formula  theory  remark  ΔE_rxn (species adsorbed separately) [eV]
HCl(a) → Cl(a) + H(a) dissociation step on the Ru(0001) facet  r2SCAN+rVV10//rev-vdW-DF2  not checked against measurements  -2.18